First-principles data

TiTaWRu [P4mm], neutral Ti vacancy, 32-atom cell, from the pure elements | HSE06 (remark: doubtful: it includes the strain energy of another functional's geometry) | E_form: 5.29 eV